Compound; Space group; System; Functional; Computed minimum vertical band gap [eV]
SnGeO3; P21/c, monoclinic; freestanding sheet, 2 ML; r²SCAN; 2.525